DFT results

- CsCoC4O4 [I-4]: WC computed minimum vertical band gap 3.972 eV
- GaBNP [Cmm2]: HSE06+D3(BJ) computed minimum vertical band gap 2.049 eV
- Ag3AsO3 [R3c], -0.75% biaxial strain in the (0001) plane: DFT (LDA) computed minimum vertical band gap 2.132 eV
- SrGe5Te6 [C2/m], on the lattice of SrSn5Te6: r2SCANh computed minimum vertical band gap 1.292 eV